compound, space group, system, expt., theory, remark, result
zincblende GaN, -, -, "GaN (hexagonal, P63mc): hole mass 0.8 m_e (300 K)", GGA-PBEsol, -, hole conductivity effective mass (directional harmonic mean) 0.355 m_e
monoclinic Au2C2N2OS, Pm, -, -, rev-vdW-DF2, doubtful, hole conductivity effective mass (directional harmonic mean) 0.993 m_e
Cu3VS3Te, R3m, -, -, OFR2, -, hole conductivity effective mass (directional harmonic mean) 0.582 m_e
NaAgMnH6, F-43m, -, -, GGA-PBEsol, doubtful, hole conductivity effective mass (directional harmonic mean) 0.545 m_e
orthorhombic C2CuK2O6, Fdd2, at 6 GPa, -, HSE06 hybrid DFT, doubtful: the result may have an error that comes from the set-up or the analysis, hole conductivity effective mass (directional harmonic mean) 3.859 m_e
monoclinic Ag2Al2S3Te, C2, +0.8% uniaxial strain along [001], -, r2SCAN meta-GGA, doubtful, hole conductivity effective mass (directional harmonic mean) 1.258 m_e
monoclinic O2Zr, P21/c, -, -, r2SCAN meta-GGA, doubtful, hole conductivity effective mass (directional harmonic mean) 2.654 m_e
rhombohedral O8Rb2Se2Sn, R-3m, -, -, r2SCAN meta-GGA, -, hole conductivity effective mass (directional harmonic mean) 2.353 m_e; Hill-averaged shear modulus GH 21.14 GPa; Hill-averaged Young's modulus 54.60 GPa; elastic stiffness coefficient c11 72.13 GPa; elastic stiffness coefficient c12 32.62 GPa
monoclinic C8H4I2O2, C2/c, -, -, DFT-LDA, doubtful, hole conductivity effective mass (directional harmonic mean) 3.572 m_e
orthorhombic BrC7F4N, Pna21, at 4 GPa, -, rVV10, -, hole conductivity effective mass (directional harmonic mean) 2.367 m_e
GaAl4PAs4, Imm2, -, -, r2SCAN-L, -, hole conductivity effective mass (directional harmonic mean) 0.285 m_e
F, Pbca, -, -, rVV10, doubtful, hole conductivity effective mass (directional harmonic mean) 7.069 m_e